Within PBEsol ΔSCF on r²SCAN+rVV10 geometries, an N atom (in C6H18N3Zr; bonded to 2 C and Zr; one of 3 alike) of the adsorbed product of the step N-H* + Zr(NMe2)4 → N-Zr(NMe2)3* + HNMe2 on α-cristobalite SiO2(101) with 4.9 NH2 per nm² (coverage 0.61 per nm²) (remark: its lab check passed, but had no case like this; one of several forms of this termination; the surface is metastable, as it has a lower form; the product may have lower forms) is found to have a core-level N 1s binding energy (from the vacuum level of the adsorbate-free surface, calibrated to one measured line) of 402.04 eV.

A surface N atom (bonded to 2 Si, and to Si of the adsorbate; 0.2 Å below the adsorbate-free surface's top heavy atom) beside reacted SiHMe3 (split into C2H7Si (on N and Si) and CH3 (on Si)) on bare (0001) face of beta-Si$_3$N$_4$ (coverage 0.67 per nm²) was studied in r²SCAN ΔSCF on r²SCAN+rVV10 geometries (remark: its lab check passed, but had no case like this; the surface is metastable, as it has a lower form; other products may be lower), where its core-level N 1s binding energy (from the vacuum level of the adsorbate-free surface, calibrated to one measured line) equals 403.43 eV, its core-level N 1s binding-energy shift (relative to the substrate's own line) equals 0.80 eV, its initial-state part of the N 1s shift (relative to the substrate's own line) equals 0.73 eV and its final-state (screening) part of the N 1s shift (relative to the substrate's own line) equals 0.07 eV.